Calculated properties

| Compound | Symmetry | System | Method | Result |
|---|---|---|---|---|
| Al2GeMgN4 | #121 | (100) in-plane biaxial strain of -1.5% | AM05 | volume per atom 11.0 Å3/atom |
| AlCaGeH | #156 | - | DFT (r2SCAN) | a 4.146 Å; c-axis length 4.765 Å; density ρ 3.294 g/cm3; mean nearest-neighbor separation 2.085 Å |